Computed values

Crystal; Space group; Method; Atomic volume [Å^3/atom]
ZrTaNb2N4; P3m1; PBEsol; 11